Simulation summary

crystal	space group	system	functional	remark	result
ordered Ga0.75Al0.25P	P-43m, #215	W interstitial defect, ordered phase of the alloy	r2SCAN with HSE06 band edges	a lower state may be missing; a charge may not be stable	highest stable charge 3 e
reaction Al(CH3)2Cl* → Al(CH3)2* + Cl* on Al-terminated RuAl(100) precovered with 1.9 chd per nm²	-	1.61 nm² cell, chd: 1,3-cyclohexadiene	harmonic transition-state theory on RPBE//rev-vdW-DF2	may be too fast, as any rise to the separated fragments isn't counted	log10 of the forward rate constant in s⁻¹ (200 °C) 7.8; log10 of the forward rate constant in s⁻¹ (300 °C) 8.7; log10 of the forward rate constant in s⁻¹ (400 °C) 9.4; log10 of the reaction probability per collision from the gas (300 °C, if the layer doesn't block it) -6.4